Simulation summary

Within GGA-PBEsol, Sn/Pd(100) (single adatom) is found to have a shortest distance to an Pd atom at the transition state of the lowest-barrier hop of 2.50 Å, a height h at the TS of the most favorable hop, above the top atom of the clean surface of 2.03 Å, a Bader charge at the transition state of the lowest-barrier hop of 0.65 e and a magnitude of the adatom's Hirshfeld spin moment at the transition state of the lowest-barrier hop of 0.00 Bohr magnetons.

Within RPBE-D3//r2SCAN+rVV10, Mo(CO)6 adsorbed on fluorinated wurtzite ZnO(10-10), with 11.9 F per nm² (coverage 0.75 per nm², intact) (remark: not checked against measurements; the surface is metastable, as it has a lower form) is found to have an adsorption energy, defined as E(adsorbate/surface) − E(surface) − E(free adsorbate) of -0.52 eV.

the aqueous cleavage of the Si-O bond of Si(CH2CH2CF3)(OH)2-OSiH3 (a cluster model of a low-k film or a silane's monolayer) by HF2⁻ (3 further explicit waters, etchant at 1 mol/L, associative path) was studied in ωB97M-V/C-PCM//B3LYP-D4 (remark: this method missed its lab check), where its ΔGRC relative to isolated reactants (T = 25 °C) equals 28.4 kJ mol⁻¹, its ΔG_TS1 relative to the sum of the isolated reactants (Si–F bond making, T = 25 °C) equals 57.2 kJ mol⁻¹, its ΔG(separated reactants → intermediate adduct) at 25 °C equals 44.9 kJ mol⁻¹, its ΔG_TS2 (Si-O breaking + H transfer, T = 25 °C, relative to the free reactants) equals 48.8 kJ mol⁻¹ and its Gibbs free energy change from the separated reactants to the product complex at 25 °C equals 19.5 kJ mol⁻¹.

Within PBEsol at r2SCAN's lattice, O_C-N_C in cubic diamond (carbon) (charge -1, Cs symmetry) is found to have an average O–C bond length over 2 bonds to the defect O of 1.377 Å and an average N–C bond length over 3 bonds to the defect N of 1.445 Å.

Bi on S's site in 3R-MoS2 [R3m] (on the 3a site with 3 Mo neighbours at a mean 2.40 Å) was studied in HSE06 hybrid DFT, where its shortest Bi–Mo separation, defect charge -1 equals 2.79 Å and its Δr(Bi) from the lattice site, q = -1 equals 0.51 Å.

Within LC-ωPBE-D3(BJ)/SMD//B3LYP-D4 with no outer waters and a literature proton hydration energy, the aqueous equilibrium [TaO(C2HO4)(C2O4)(H2O)2] ⇌ [Ta(C2O4)2(OH)2(H2O)]⁻ + H⁺ (ligand, in any protonation state: oxalate) (remark: the same calculation in ωB97M-V/SMD missed its lab check; the method's mean absolute error on like measurements is 4.1 log units) is found to have a dissociation constant (pKa, 25 °C) of -7.3.

the cleavage of CH2CCH* into CH2CC* and H* on Al/Cu-terminated η2-CuAl(001) (setting with b shortest and a longest) was studied in rev-vdW-DF2 (remark: not checked against measurements), where its surface reaction energy ΔE, each adsorbate in its own cell equals 0.57 eV.

An In atom (bonded to 5 O; 3.84 Å from the defect) at an O vacancy (charge 0; the missing O was bonded to 2 In and 2 Ga; nearest metals Ga at 1.6 Å, In at 2.1 Å, Ga at 2.2 Å, In at 2.4 Å and Ga at 3.4 Å) in amorphous In-Ga mixed oxide with a molar In-to-Ga ratio of 2:1 was studied in r2SCAN meta-GGA (remark: such values missed their lab check, which had only other elements; a learned potential made the glass; the structure isn't a minimum in HSE06), where its ¹¹⁵In quadrupolar coupling constant C_Q equals 140 MHz and its quadrupolar asymmetry equals 0.58.

MgZnO2 in space group Pmc2₁ doped to 2.6×10²¹ cm⁻³ with Nb on the Zn sublattice (12.5% of sites) (ordered alloy, periodic array of neutral dopants, at the undoped r2SCAN lattice, site symmetry m, no spin-orbit coupling) was studied in TASK on r2SCAN geometries (remark: not checked against measurements; the host is distorted throughout the cell; another form is close in energy, and other methods may prefer it), where its centroid of the second-lowest majority-spin Nb d band in the conduction band, measured from the valence band maximum equals 5.65 eV, its onset of the second-lowest majority-spin Nb d-derived conduction-band level above the VBM equals 5.31 eV, its E_top(second-lowest Nb d level, majority spin, in CB) − E_VBM equals 6.03 eV, its occupancy of the second-lowest spin-majority Nb d band inside the conduction band equals 0.0 % and its Nb character of the second-lowest majority-spin Nb d resonance in the conduction band equals 61 %.

Within r2SCAN meta-GGA, H_i-Sn_Hf in monoclinic hafnium dioxide (net spin 0 μB at charge -1 and 1 μB at charge -2, in a metastable form at charge -1) (remark: one charge is never the lowest (negative U); the pair isn't bound at some charges; this method missed its lab check) is found to have a (-1/-2) double acceptor level above the valence band of 4.15 eV and a (-1/-2) double acceptor level below the conduction band of 0.44 eV.

fluorine migration along a Σ5 [001](310) symmetric tilt grain boundary of bcc-W was studied in r2SCAN meta-GGA (remark: this method missed its lab check), where its Em(F_i) along [001] equals 0.60 eV and its Em(F_i) along [1-30] equals 1.50 eV.

Within LAK on r2SCAN geometries, an O atom (bonded to 3 In and 1 Ga; 2.55 Å from the defect) at interstitial H (charge +1; as a hydroxyl; nearest metals Ga at 2.5 Å, In at 2.6 Å, Ga at 2.6 Å, In at 2.7 Å and In at 2.8 Å) in amorphous In-Ga-Zn-O (In:Ga:Zn = 3:2:1) (remark: such values missed their lab check; a learned potential made the glass) is found to have a ¹⁷O C_Q of 2.09 MHz.

the gas-phase dissociative ionization e⁻ + Mg(OH)(hfac) → Mg(OH)⁺ + hfac + 2 e⁻ (hfac: hexafluoroacetylacetonato) was studied in ωB97M-V//ωB97X-D3(BJ) (remark: not checked against measurements), where its Eth (thermochemical, 0 K) equals 12.74 eV.

Within B2GP-PLYP-D3(BJ)//ωB97X-D3(BJ), the gas-phase dissociation CoCp(CO)(thf) → CoCp(thf) + CO (thf: tetrahydrofuran) (remark: not checked against measurements; a ground state's spin is unsure; spin-contaminated) is found to have a BDE at 0 K of 0.74 eV.

Within harmonic transition-state theory on r2SCAN+rVV10//rev-vdW-DF2, the reaction Ru(Me-amd)2(CO)2* → Ru(Me-amd)2(CO)* + CO* on Ru(0001) (Me-amd: N,N'-dimethylacetamidinate) (remark: the same calculation in rev-vdW-DF2 missed its lab check on barriers; the barrier may be far too high, as the path may not begin at the reactant's lowest pose) is found to have a base-10 logarithm of the forward reaction rate constant in s⁻¹ at 200 °C of 9.3, a base-10 logarithm of the forward reaction rate constant in s⁻¹ at 300 °C of 9.9, a base-10 logarithm of the forward reaction rate constant in s⁻¹ at 400 °C of 10.3 and a log10 of the site-normalized backward rate constant in s⁻¹ at unit coverages, 300 °C of 7.5.

the second transition state in the aqueous cleavage of the Si-O bond of Si(OH)3-OH by water (no further explicit waters, etchant at 1 mol/L, associative path; at this point: Si-O breaks and H transfer) was studied in ωB97M-V/SMD//B3LYP-D4, where its Wiberg bond index of the Si–O bond to the leaving group equals 0.42, its IAO partial charge of the central Si equals 1.91 e and its IAO charge q(O) of the leaving atom equals -0.86 e.